Simulation summary

[DD-PBE0 on HSE06 geometries] sapphire (aluminum(III) oxide), Cu interstitial defect (Cu_{i}), charge +3, spin 1, about S6 symmetry, nucleus: Al with 6 O at 1.80 to 1.98 Å, 2.28 Å from the atom with the most spin, mean of 2 alike (remark: the isotropic part lacks core polarization): isotropic ²⁷Al HFCC = -6.21 MHz, ²⁷Al dipolar hyperfine coupling b (A_∥ = a_iso + 2b) = 0.63 MHz
[r2SCAN meta-GGA] polar orthorhombic (Pca21) ZrO2 with Ta on 3.12% of the cation sites and N on 1.56% of the anion sites, fully relaxed Zr31TaO63N supercell, one special quasi-random structure: tr(ε^S)/3 (static, relative) = 26.3, long-axis (a) static dielectric constant, strain-clamped = 22.0, clamped static relative permittivity along b = 28.4, static dielectric tensor component ε_33 at fixed strain, with 3 along the polar axis c = 28.4
[rev-vdW-DF2//r2SCAN+rVV10] Cu2O(100) with 5.6 bridging OH per 100 Å² (model for the native oxide on copper), reaction HfCpCl3 → Hf(C5H5)Cl2* + Cl* (with one of the surface's OH pulled off it and onto the Hf, so that the unit has no bond to the surface; HfCpCl3 = trichloro(cyclopentadienyl)hafnium), supercell area of 1.43 nm² (remark: r2SCAN+rVV10 missed its lab check on barriers; an approximate top, which may be no true saddle): energy of the transition state with respect to the separated reactants = -1.01 eV
[r2SCAN+rVV10] tetragonal (P42/nmc) phase of ZrO2 doped with Ga on 6.25% of cation sites, with 1.56% of the O sites vacant for charge compensation, polar-phase (111) in-plane lattice, ε_∥ = +2%, this phase in its lowest-energy epitaxial orientation, single quasirandom Zr30Ga2O63 supercell (remark: the tetragonal cell is distorted, and is tetragonal only on average): crystal density = 5.912 g/cm^3, effective phonon frequency of the polar modes = 170 cm^-1
[DFT (PBEsol)] Mg-doped rocksalt ZnO with 50% of the cation sites substituted, fully relaxed Zn24Mg24O48 supercell, one special quasi-random structure (remark: not checked against measurements): a-axis lattice constant = 4.240 Å
[r2SCAN+rVV10] monoclinic (P21/c) ZrO2 with Gd on 6.25% of the cation sites and compensating vacancies on 1.56% of the O sites, clamped to the polar phase's (111) plane at +2% biaxial strain, in its own lowest orientation, one quasi-random Zr30Gd2O63 cell (remark: not checked against measurements; 4f levels left out): calculated band gap (counting any defect levels) = 4.0 eV
[PBE0-D3(BJ) on r2SCAN+rVV10 geometries] hydrogenated amorphous silicon-carbon alloy (a-SiC:H) with 42 at.% H (model composition Si40C44H60), reaction Si-CH3 + HCl → Si-Cl + CH4 of one molecule with one Si-CH3 bond, averaged over 3 representative bonds (remark: the same calculation in r2SCAN+rVV10 missed its lab check on reaction energies; the glass is a bond-switching model): reaction energy (relative to the gas-phase molecule and pristine glass, by-product in the gas phase, negative if exothermic) = -1.25 eV
[ωB97M-V//ωB97X-D3(BJ)] the gas-phase dissociative electron attachment e⁻ + La(SMe)3 → La(SMe)2 + SMe⁻ (remark: not checked against measurements): 0 K thermochemical threshold energy = 2.11 eV
[DFT-LDA] wz-GaN:Mg,Si with 12.5% Mg and 12.5% Si as percentages of all cation sites, zero stress, one Ga36Mg6Si6N48 special quasirandom structure (SQS), single-domain (remark: the same calculation in r2SCAN+rVV10 missed its lab check): piezo coefficient d33 = 3.4 pm/V, piezo coefficient d31 = -1.7 pm/V, piezo coefficient d15 = -3.6 pm/V, effective d33,f of a film clamped by its substrate, along c = 2.50 pm/V
[HSE06 hybrid DFT] oxygen vacancy near the a-Al2O3/β-Ga2O3(-201) interface, z = 2.6 Å into a-Al2O3 (z = 0 at interface 2), bonding neighbors: 3 Al (remark: one site in one model; includes a wider rearrangement of the stack; not converged with the cell's size; a lower structure may be missing; this method missed its lab check; includes rebonding): ΔQ between the relaxed geometries of charge states +2 and 0 = 13.0 amu^½ Å
[r2SCAN meta-GGA] tetragonal hafnium(IV) oxide, Si on the O site (SiO) (remark: this charge state isn't settled): Q_Bader(Si), q = +6 = 3.32 e, Q_Bader(Si), q = -2 = -1.37 e
[optB88-vdW//rev-vdW-DF2] CHNC(CH3)NCH* → CHNC(CH3)NC* + H* on Al/Co-terminated CoAl(110) (remark: not checked against measurements): energy of reaction with all species adsorbed separately = -0.45 eV
[r2SCAN+rVV10] freestanding anatase-phase (I41/amd) TiO2 nanosheet with (001) faces and 3 cation layers, before adsorption (remark: not checked against measurements; these methods wrongly put other TiO2 phases below rutile): excess energy over the rutile-type (P42/mnm) bulk crystal = 796.1 meV per cation, energy of the parent bulk crystal relative to bulk rutile (P42/mnm) = -4.3 meV per cation
[r2SCAN meta-GGA] SiGe (F-43m) with Sn replacing 1.56% of the Ge atoms (3.7×10²⁰ cm⁻³), periodically doped ordered alloy, neutral impurities, r2SCAN cell parameters from before doping, excluding SOC (remark: the same calculation in HSE06 missed its lab check): calculated energy gap change due to doping, between the band edges of host character = -0.012 eV
[rev-vdW-DF2 on r2SCAN+rVV10 geometries] organosilicate glass (SiCOH) with two methyl groups to three Si (modelled as Si27C18O45H54), reaction Si-O + CH3OH → Si-OCH3 + H-O of one molecule with one Si-O bond, lowest found in a search over such bonds (remark: the same calculation in r2SCAN+rVV10 missed its lab check on reaction energies; the glass is a bond-switching model): overall reaction energy from the free gas molecule and guest-free glass to the product (negative if downhill) = -0.48 eV
[RPBE ΔSCF on r2SCAN+rVV10 geometries] O-terminated TiN(111) (1 ML of O on the sites of the next N layer, with H on one third of the O atoms), surface O atom (bonded to 3 Ti, and to Ga of the adsorbate; level with the adsorbate-free surface's top heavy atom) beside intact adsorbed GaMe3, areal coverage of 1.08 per square nanometer (remark: its lab check passed, but had no case like this; an idealized termination): O 1s binding energy (referenced to the Fermi level, calibrated to one measured line) = 530.47 eV
[LAK on r2SCAN geometries] amorphous indium gallium zinc oxide with an atomic ratio of In:Ga:Zn = 1:3:2, O atom (bonded to 2 Ga and 1 Zn; 2.78 Å from the defect) at an O vacancy (charge 0; the missing O was bonded to 3 Ga; nearest metals Ga at 1.4 Å, Ga at 1.6 Å, Ga at 3.3 Å, Zn at 3.3 Å and Zn at 3.3 Å) (remark: such values missed their lab check; a learned potential made the glass; the sign means little, as η is near 1): oxygen-17 quadrupolar coupling C_Q = 4.41 MHz
[r2SCAN on r2SCAN+rVV10 geometries] α-cristobalite SiO2(101) with 2.4 OSiMe3 and 2.4 OH per nm², reacted MeCHO (turned into C3H7O (with CH3 from the slab, on Si)), coverage 0.61 per nm² (remark: one of several forms of this termination; other products may be lower): adsorption-induced vacuum level shift ΔE_vac (relative to the surface without adsorbate) = -0.25 eV
[r2SCAN+rVV10] bare ruthenium(0001), reaction Ru(EtCp)2 → C14H17Ru* + H* (by C-H scission; Ru(EtCp)2 = bis(ethylcyclopentadienyl)ruthenium) at a full inhibitor layer of thiophene (bound by thiophene → C4H4S*; 2.5 per nm²), less one molecule per cell,, supercell area of 1.57 nm² (remark: not checked against measurements): reaction energy from the separated reactants to the adsorbed products = -0.85 eV
[HSE06 hybrid DFT] O vacancy near the interface of HfO2/SiO2 on the (001) surface of Si, 2.1 Å into the amorphous SiO2 from interface 2, the first interface of SiO2 with HfO2, at a site bonded to 2 Si (remark: one site in one model): total spin moment in charge state +1 = 1 Bohr magnetons, shortest Si–Si internuclear distance across the vacancy with defect charge q = +1 = 5.10 Å, Hirshfeld spin on the main spin-bearing atom, Si, q = +1 = 0.66 Bohr magnetons
[r2SCAN + T-matrix and Boltzmann transport] C (space group Fd-3m), Rh on C's site, charge +1, no free-carrier scattering (remark: this method missed its lab check on dopants that give free carriers; rough, as it's largely extrapolated to long waves): κ_ph (T = 300 K, n_def = 1 × 10²¹ cm⁻³) = 133 W m-1 K-1
[ωB97M-V//ωB97X-D3(BJ)] gas-phase dissociation Nb(NtBu)(OH)3⁻ → Nb(OH)3 + NtBu⁻ (remark: not checked against measurements; far from the other functionals; a ground state's spin is unsure): energy of dissociation at 0 K = 5.24 eV
[r2SCAN meta-GGA] Sc-doped Σ9 (114)[1-10] symmetric tilt grain boundary in bcc Mo, 0.84 nm² per solute atom (remark: this method missed its lab check): segregation energy at the most stable site, relative to a substitutional site in bulk Mo (negative = favorable segregation) = -1.38 eV
[B2GP-PLYP-D3(BJ)//ωB97X-D3(BJ)] gas-phase dissociative electron attachment e⁻ + InMe3(thf) → InMe2(thf)⁻ (as loosely held pieces) + CH3, thf: tetrahydrofuran (remark: not checked against measurements): 0 K thermochemical threshold energy = 1.76 eV